Computed values

Sr2MnO2Cl2 (I4/mmm); DFT-HSE06; largest atomic spin magnetic moment 4.281 μ_B
TiPtSi (P6_3mc, No. 186); DFT-PBEsol; room-temperature resistivity 49.5 uOhm cm
SrCoRuGe2 (I-4m2, No. 119); DFT-PBEsol (remark: without LO-TO splitting); maximum zone-center phonon frequency (no LO-TO splitting) 305 1/cm
Ni6AlSi (P4/mmm, No. 123); DFT-HSE06; density of states within about 0.2 eV of the Fermi energy 0.157 states/eV per atom; spin polarization around the Fermi energy 81.57 %; largest atomic spin magnetic moment 0.645 μ_B